First-principles data

At the HISS level, interstitial oxygen near the interface between amorphous HfO2 and the underlying amorphous InGaZn4O7 (d = 2.4 Å from interface 1 into a-HfO2, first shell: 3 Hf / 1 O (charge +2), 4 Hf (charge -2)) (remark: one site in one model; shallow levels aren't counted; includes a wider rearrangement of the stack; the defect moves or rebonds away from this site) shows a stable charge with the Fermi level at the VBM of amorphous InGaZn4O7 of 2 e and a stable charge with the Fermi level at the CBM of amorphous InGaZn4O7 of -2 e.